{"compound": "Zn4YCa", "space_group": "Immm", "method": "DFT (r2SCAN)", "principal component of the electric field gradient at the zinc site [×10²¹ V/m²]": 8.42, "zinc electric field gradient (EFG) asymmetry parameter": 0.02, "Zn NQCC (absolute value) [MHz]": 24.8, "max. NQR freq. (Zn) [MHz]": 7.45}
{"compound": "Hf3Ti2Rh3", "space_group": "P63/mcm", "method": "DFT (r2SCAN)", "principal component of the electric field gradient at the hafnium site [×10²¹ V/m²]": -6.15, "hafnium electric field gradient (EFG) asymmetry parameter": 0.68, "Hf NQCC (absolute value) [MHz]": 501, "max. NQR freq. (Hf) [MHz]": 102, "principal component of the electric field gradient at the titanium site [×10²¹ V/m²]": 2.47, "titanium electric field gradient (EFG) asymmetry parameter": 0.00}
{"compound": "HP3-SiS2", "method": "DFT (r2SCAN)", "principal component of the electric field gradient at the silicon site [×10²¹ V/m²]": 0.73, "silicon electric field gradient (EFG) asymmetry parameter": 0.00, "principal component of the electric field gradient at the sulfur site [×10²¹ V/m²]": -13.5, "sulfur electric field gradient (EFG) asymmetry parameter": 0.88, "S NQCC (absolute value) [MHz]": 22.7, "max. NQR freq. (S) [MHz]": 12.8}
{"compound": "Ag2YGdSe4", "space_group": "Cmm2", "method": "DFT (r2SCAN)", "principal component of the electric field gradient at the silver site [×10²¹ V/m²]": 5.70, "silver electric field gradient (EFG) asymmetry parameter": 0.06, "principal component of the electric field gradient at the gadolinium site [×10²¹ V/m²]": -0.64, "gadolinium electric field gradient (EFG) asymmetry parameter": 0.23, "Gd NQCC (absolute value) [MHz]": 19.7, "max. NQR freq. (Gd) [MHz]": 9.95}
{"compound": "Rh6YSrB4", "space_group": "Pmmm", "method": "DFT (r2SCAN)", "principal component of the electric field gradient at the strontium site [×10²¹ V/m²]": 17.8, "strontium electric field gradient (EFG) asymmetry parameter": 0.07, "Sr NQCC (absolute value) [MHz]": 131, "max. NQR freq. (Sr) [MHz]": 21.8, "principal component of the electric field gradient at the yttrium site [×10²¹ V/m²]": 11.7, "yttrium electric field gradient (EFG) asymmetry parameter": 0.14}
{"compound": "CuIr2Ni2", "space_group": "P-1", "method": "DFT (r2SCAN)", "principal component of the electric field gradient at the copper site [×10²¹ V/m²]": 1.18, "copper electric field gradient (EFG) asymmetry parameter": 0.25, "Cu NQCC (absolute value) [MHz]": 6.28, "max. NQR freq. (Cu) [MHz]": 3.18}
{"compound": "Ga8FeY2", "space_group": "P4/mmm", "method": "DFT (r2SCAN)", "principal component of the electric field gradient at the yttrium site [×10²¹ V/m²]": -0.28, "yttrium electric field gradient (EFG) asymmetry parameter": 0.00, "principal component of the electric field gradient at the iron site [×10²¹ V/m²]": 0.97, "iron electric field gradient (EFG) asymmetry parameter": 0.00}
{"compound": "In3RhBa", "space_group": "Cmmm", "method": "DFT (r2SCAN)", "principal component of the electric field gradient at the barium site [×10²¹ V/m²]": -9.26, "barium electric field gradient (EFG) asymmetry parameter": 0.05, "Ba NQCC (absolute value) [MHz]": 52.8, "max. NQR freq. (Ba) [MHz]": 26.4, "principal component of the electric field gradient at the rhodium site [×10²¹ V/m²]": -2.99, "rhodium electric field gradient (EFG) asymmetry parameter": 0.47}
{"compound": "AgRuBaP", "space_group": "P4/nmm", "method": "DFT (r2SCAN)", "principal component of the electric field gradient at the barium site [×10²¹ V/m²]": -14.2, "barium electric field gradient (EFG) asymmetry parameter": 0.00, "Ba NQCC (absolute value) [MHz]": 80.8, "max. NQR freq. (Ba) [MHz]": 40.4, "principal component of the electric field gradient at the ruthenium site [×10²¹ V/m²]": 5.98, "ruthenium electric field gradient (EFG) asymmetry parameter": 0.00}
{"compound": "ordered K1.5Na0.5UTe3", "space_group": "C2/m", "method": "r2SCAN+rVV10", "principal component of the electric field gradient at the sodium site [×10²¹ V/m²]": 0.15, "sodium electric field gradient (EFG) asymmetry parameter": 0.34, "Na NQCC (absolute value) [MHz]": 0.372, "max. NQR freq. (Na) [MHz]": 0.189}
{"compound": "ZrTiI6", "space_group": "C2/m", "method": "r2SCAN+U+rVV10", "principal component of the electric field gradient at the zirconium site [×10²¹ V/m²]": -3.00, "zirconium electric field gradient (EFG) asymmetry parameter": 0.10, "Zr NQCC (absolute value) [MHz]": 12.8, "max. NQR freq. (Zr) [MHz]": 3.82, "principal component of the electric field gradient at the titanium site [×10²¹ V/m²]": 5.35, "titanium electric field gradient (EFG) asymmetry parameter": 0.61}
{"compound": "CdNaRbCl4", "space_group": "P21/m", "method": "r2SCAN+rVV10", "principal component of the electric field gradient at the rubidium site [×10²¹ V/m²]": -3.14, "rubidium electric field gradient (EFG) asymmetry parameter": 0.18, "Rb NQCC (absolute value) [MHz]": 10.1, "max. NQR freq. (Rb) [MHz]": 5.10, "principal component of the electric field gradient at the sodium site [×10²¹ V/m²]": -0.73, "sodium electric field gradient (EFG) asymmetry parameter": 0.27}
{"compound": "RbAs4O6I", "space_group": "P6/mmm", "method": "r2SCAN+rVV10", "principal component of the electric field gradient at the rubidium site [×10²¹ V/m²]": 3.27, "rubidium electric field gradient (EFG) asymmetry parameter": 0.00, "Rb NQCC (absolute value) [MHz]": 10.5, "max. NQR freq. (Rb) [MHz]": 5.27, "principal component of the electric field gradient at the arsenic site [×10²¹ V/m²]": -24.2, "arsenic electric field gradient (EFG) asymmetry parameter": 0.00}
{"compound": "C2H2AgClN2S2", "space_group": "P212121", "method": "r2SCAN+rVV10", "principal component of the electric field gradient at the silver site [×10²¹ V/m²]": -3.63, "silver electric field gradient (EFG) asymmetry parameter": 0.71, "principal component of the electric field gradient at the chlorine site [×10²¹ V/m²]": -3.63, "chlorine electric field gradient (EFG) asymmetry parameter": 0.43, "Cl NQCC (absolute value) [MHz]": 7.16, "max. NQR freq. (Cl) [MHz]": 3.69}
{"compound": "BaAuSn2", "space_group": "Cmcm", "method": "DFT (r2SCAN)", "principal component of the electric field gradient at the barium site [×10²¹ V/m²]": 6.27, "barium electric field gradient (EFG) asymmetry parameter": 0.48, "Ba NQCC (absolute value) [MHz]": 35.8, "max. NQR freq. (Ba) [MHz]": 18.6, "principal component of the electric field gradient at the tin site [×10²¹ V/m²]": 7.92, "tin electric field gradient (EFG) asymmetry parameter": 0.09}
{"compound": "ThCdRb2Se4", "space_group": "P2/m", "method": "r2SCAN+rVV10", "principal component of the electric field gradient at the cadmium site [×10²¹ V/m²]": 6.20, "cadmium electric field gradient (EFG) asymmetry parameter": 0.40, "principal component of the electric field gradient at the thorium site [×10²¹ V/m²]": 9.62, "thorium electric field gradient (EFG) asymmetry parameter": 0.30, "Th NQCC (absolute value) [MHz]": 724, "max. NQR freq. (Th) [MHz]": 213}